DFT results

1. Rh₅Y₂P₂ (P4/mmm, tetragonal): DFT (r2SCAN) a 4.077 Å, c-axis length 8.679 Å
2. Fe2Co5Ge (Pbam), (100) surface, 7.3 Å film: DFT (r2SCAN) work function φ 4.24 eV
3. Ni₅Co₂Fe₅ (C2/m, monoclinic): DFT (PBEsol) mean nearest-neighbour (NN) distance of cobalt for a coordination number of 12 2.469 Å
4. Ga₃AlSe₂S₂Te₂ (P1, triclinic): DFT (r2SCAN) strong-absorption onset (α = 10 μm⁻¹) 2.888 eV, power reflection coefficient at 589 nm 22.96 %, refractive index at 589 nm 2.840, Im(ñ) at 589 nm 0.000, refractive index at 193 nm 2.041, Im(ñ) at 193 nm 1.961
5. CoSnF6 (R-3), Fe substituting for Co, 1 in 4: DFT (r2SCAN) a 5.176 Å, c-axis length 13.89 Å, average distance from the dopant site to its 6 nearest neighbors 2.042 Å, relative change in volume per atom 0.695 %
6. RuN2 (Pnnm), V substituting for Ru, 1 in 8: MS-PBEl average DOS within approximately ±0.4 eV of the Fermi level 0.411 states/eV per atom, near-E_F spin polarization 6.76 %, net spin magnetic moment per cell 0.658 μB, maximum local spin moment 0.952 μB
7. Ta₄Hf₃C₇ (C2/m, monoclinic), neutral Ta-on-Hf antisite (site 2 of 2), 42-atom simulation cell, with respect to the elemental phases: DFT (r2SCAN) E_form 0.51 eV
8. Ca2HfPt4Ga3 (P-4m2), neutral C interstitial, 30-atom cell, from the pure elements: DFT (r2SCAN) E_form 1.13 eV